{"formula": "4H-GaSe", "case": "freestanding sheet, layer count 2", "xc": "DFT-LDA", "directional harmonic mean hole mass ⟨1/mh*⟩⁻¹ [mₑ]": 2.243}
{"formula": "BaSrHfZrO6", "sg": "C2/c, monoclinic", "xc": "DFT (r2SCAN)", "remark": "doubtful", "directional harmonic mean hole mass ⟨1/mh*⟩⁻¹ [mₑ]": 2.005}